CuSb(PO4)2 (No. 11); r2SCAN meta-GGA; shear modulus of elasticity: 32.7 GPa; Young modulus: 77.1 GPa; Poisson ratio: 0.18; calculated density: 4.22 g/cm^3; inverse volume compressibility: 35.8 GPa; universal anisotropy index (5G_V/G_R + K_V/K_R − 6): 1.2
hexagonal gadolinium trihydride (No. 165); r2SCAN meta-GGA; shear modulus of elasticity: 55.2 GPa; Young modulus: 134 GPa; Poisson ratio: 0.21; calculated density: 6.66 g/cm^3; inverse volume compressibility: 77.8 GPa; universal anisotropy index (5G_V/G_R + K_V/K_R − 6): 0.62; vs experimental value: density 6.57 g/cm³, bulk modulus 80 GPa (hcp, pressure derivative fixed at 4, X-ray compression)
Ni2Sb3 (R-3c); r2SCAN meta-GGA; shear modulus of elasticity: 40.3 GPa; Young modulus: 107 GPa; Poisson ratio: 0.32; calculated density: 8.13 g/cm^3; inverse volume compressibility: 99.3 GPa; universal anisotropy index (5G_V/G_R + K_V/K_R − 6): 0.17
KGaPH (No. 156); r2SCAN meta-GGA; shear modulus of elasticity: 27.8 GPa; Young modulus: 67.8 GPa; Poisson ratio: 0.22; calculated density: 2.94 g/cm^3; inverse volume compressibility: 36.2 GPa; universal anisotropy index (5G_V/G_R + K_V/K_R − 6): 1.8
Zr2NiN (Cmcm); r2SCAN meta-GGA; shear modulus of elasticity: 68.1 GPa; Young modulus: 182 GPa; Poisson ratio: 0.33; calculated density: 7.32 g/cm^3; inverse volume compressibility: 182 GPa; universal anisotropy index (5G_V/G_R + K_V/K_R − 6): 1.1
Ti2VMo6 (No. 12); r2SCAN meta-GGA; shear modulus of elasticity: 74.8 GPa; Young modulus: 201 GPa; Poisson ratio: 0.35; calculated density: 8.67 g/cm^3; inverse volume compressibility: 219 GPa; universal anisotropy index (5G_V/G_R + K_V/K_R − 6): 0.68
Ti2Mn2Ir2GaAl (No. 21); r2SCAN meta-GGA; shear modulus of elasticity: 60.1 GPa; Young modulus: 161 GPa; Poisson ratio: 0.34; calculated density: 9.89 g/cm^3; inverse volume compressibility: 168 GPa; universal anisotropy index (5G_V/G_R + K_V/K_R − 6): 6.3
Cu2CoGa (No. 123); r2SCAN meta-GGA; shear modulus of elasticity: 61.3 GPa; Young modulus: 163 GPa; Poisson ratio: 0.33; calculated density: 8.83 g/cm^3; inverse volume compressibility: 158 GPa; universal anisotropy index (5G_V/G_R + K_V/K_R − 6): 1.8
CaLaAl4 (No. 216); r2SCAN meta-GGA; shear modulus of elasticity: 41.4 GPa; Young modulus: 102 GPa; Poisson ratio: 0.24; calculated density: 3.63 g/cm^3; inverse volume compressibility: 64.6 GPa; universal anisotropy index (5G_V/G_R + K_V/K_R − 6): 0.01
Rh2ZnGe (Fm-3m); r2SCAN meta-GGA; shear modulus of elasticity: 66.5 GPa; Young modulus: 180 GPa; Poisson ratio: 0.36; calculated density: 10.6 g/cm^3; inverse volume compressibility: 208 GPa; universal anisotropy index (5G_V/G_R + K_V/K_R − 6): 0.01
TiIrSe4 (No. 12); r2SCAN+rVV10; shear modulus of elasticity: 20.1 GPa; Young modulus: 51.7 GPa; Poisson ratio: 0.29; calculated density: 7.25 g/cm^3; inverse volume compressibility: 33.9 GPa; universal anisotropy index (5G_V/G_R + K_V/K_R − 6): 2.9
Y5Co (No. 12); r2SCAN meta-GGA; shear modulus of elasticity: 27.8 GPa; Young modulus: 68.6 GPa; Poisson ratio: 0.24; calculated density: 4.83 g/cm^3; inverse volume compressibility: 42.5 GPa; universal anisotropy index (5G_V/G_R + K_V/K_R − 6): 0.46
Pd2PtGa (No. 69); r2SCAN meta-GGA; shear modulus of elasticity: 48.5 GPa; Young modulus: 134 GPa; Poisson ratio: 0.38; calculated density: 13.4 g/cm^3; inverse volume compressibility: 186 GPa; universal anisotropy index (5G_V/G_R + K_V/K_R − 6): 0.53
Y3RhPt2Zn2Sn (No. 38); r2SCAN meta-GGA; shear modulus of elasticity: 34.1 GPa; Young modulus: 92.8 GPa; Poisson ratio: 0.36; calculated density: 9.28 g/cm^3; inverse volume compressibility: 111 GPa; universal anisotropy index (5G_V/G_R + K_V/K_R − 6): 0.71
Cu2MnAlSe4 (No. 121); r2SCAN meta-GGA; shear modulus of elasticity: 18.7 GPa; Young modulus: 51.2 GPa; Poisson ratio: 0.37; calculated density: 4.94 g/cm^3; inverse volume compressibility: 65.6 GPa; universal anisotropy index (5G_V/G_R + K_V/K_R − 6): 1.0
Hf3Mn2Pt (No. 123); r2SCAN meta-GGA; shear modulus of elasticity: 83.3 GPa; Young modulus: 217 GPa; Poisson ratio: 0.30; calculated density: 14.2 g/cm^3; inverse volume compressibility: 184 GPa; universal anisotropy index (5G_V/G_R + K_V/K_R − 6): 0.32
Mg2SbN (No. 166); r2SCAN meta-GGA; shear modulus of elasticity: 41.6 GPa; Young modulus: 106 GPa; Poisson ratio: 0.28; calculated density: 4.59 g/cm^3; inverse volume compressibility: 78.1 GPa; universal anisotropy index (5G_V/G_R + K_V/K_R − 6): 4.0
CrTiVTe4 (No. 8); r2SCAN meta-GGA; shear modulus of elasticity: 27.1 GPa; Young modulus: 69.1 GPa; Poisson ratio: 0.27; calculated density: 6.19 g/cm^3; inverse volume compressibility: 50.5 GPa; universal anisotropy index (5G_V/G_R + K_V/K_R − 6): 0.76
YMgPd5P2 (No. 123); r2SCAN meta-GGA; shear modulus of elasticity: 58.2 GPa; Young modulus: 154 GPa; Poisson ratio: 0.32; calculated density: 8.27 g/cm^3; inverse volume compressibility: 145 GPa; universal anisotropy index (5G_V/G_R + K_V/K_R − 6): 0.29
Sc6SiSe5 (No. 12); r2SCAN meta-GGA; shear modulus of elasticity: 51.1 GPa; Young modulus: 127 GPa; Poisson ratio: 0.24; calculated density: 4.67 g/cm^3; inverse volume compressibility: 83.0 GPa; universal anisotropy index (5G_V/G_R + K_V/K_R − 6): 0.55
ScVF7 (Cmcm); r2SCAN+U; shear modulus of elasticity: 31.3 GPa; Young modulus: 84.4 GPa; Poisson ratio: 0.35; calculated density: 3.32 g/cm^3; inverse volume compressibility: 86.5 GPa; universal anisotropy index (5G_V/G_R + K_V/K_R − 6): 5.4
FePdSbO6 (No. 163); r2SCAN+U; shear modulus of elasticity: 94.3 GPa; Young modulus: 243 GPa; Poisson ratio: 0.29; calculated density: 6.45 g/cm^3; inverse volume compressibility: 183 GPa; universal anisotropy index (5G_V/G_R + K_V/K_R − 6): 0.44
Hf2NiCu3Ga2 (No. 156); r2SCAN meta-GGA; shear modulus of elasticity: 73.7 GPa; Young modulus: 191 GPa; Poisson ratio: 0.29; calculated density: 10.6 g/cm^3; inverse volume compressibility: 154 GPa; universal anisotropy index (5G_V/G_R + K_V/K_R − 6): 0.18
La2RhSi2 (C2/m); r2SCAN meta-GGA; shear modulus of elasticity: 41.5 GPa; Young modulus: 105 GPa; Poisson ratio: 0.26; calculated density: 6.32 g/cm^3; inverse volume compressibility: 72.3 GPa; universal anisotropy index (5G_V/G_R + K_V/K_R − 6): 0.65
ordered W0.25Mo0.75B (No. 38); r2SCAN meta-GGA; shear modulus of elasticity: 208 GPa; Young modulus: 517 GPa; Poisson ratio: 0.24; calculated density: 10.4 g/cm^3; inverse volume compressibility: 333 GPa; universal anisotropy index (5G_V/G_R + K_V/K_R − 6): 0.12
ThCoGa (No. 189); r2SCAN meta-GGA; shear modulus of elasticity: 46.0 GPa; Young modulus: 122 GPa; Poisson ratio: 0.33; calculated density: 10.8 g/cm^3; inverse volume compressibility: 117 GPa; universal anisotropy index (5G_V/G_R + K_V/K_R − 6): 0.15
Ti5Ta2Nb2 (No. 2); r2SCAN meta-GGA; shear modulus of elasticity: 34.8 GPa; Young modulus: 96.1 GPa; Poisson ratio: 0.38; calculated density: 8.25 g/cm^3; inverse volume compressibility: 134 GPa; universal anisotropy index (5G_V/G_R + K_V/K_R − 6): 0.43
Mn2CoIn (No. 44); r2SCAN meta-GGA; shear modulus of elasticity: 59.9 GPa; Young modulus: 150 GPa; Poisson ratio: 0.25; calculated density: 7.78 g/cm^3; inverse volume compressibility: 99.0 GPa; universal anisotropy index (5G_V/G_R + K_V/K_R − 6): 2.7
Sc4PSe3 (I4/mmm); r2SCAN meta-GGA; shear modulus of elasticity: 55.0 GPa; Young modulus: 137 GPa; Poisson ratio: 0.25; calculated density: 4.65 g/cm^3; inverse volume compressibility: 89.2 GPa; universal anisotropy index (5G_V/G_R + K_V/K_R − 6): 0.77
CaMgTi2O6 (C2/c); r2SCAN meta-GGA; shear modulus of elasticity: 33.7 GPa; Young modulus: 88.6 GPa; Poisson ratio: 0.32; calculated density: 3.40 g/cm^3; inverse volume compressibility: 70.1 GPa; universal anisotropy index (5G_V/G_R + K_V/K_R − 6): 1.8
β-zirconium diiodide; r2SCAN+rVV10; shear modulus of elasticity: 15.6 GPa; Young modulus: 39.2 GPa; Poisson ratio: 0.26; calculated density: 5.94 g/cm^3; inverse volume compressibility: 23.3 GPa; universal anisotropy index (5G_V/G_R + K_V/K_R − 6): 5.8
Er3Ag3Ga8 (Immm); r2SCAN meta-GGA; shear modulus of elasticity: 50.4 GPa; Young modulus: 128 GPa; Poisson ratio: 0.27; calculated density: 8.91 g/cm^3; inverse volume compressibility: 91.5 GPa; universal anisotropy index (5G_V/G_R + K_V/K_R − 6): 0.32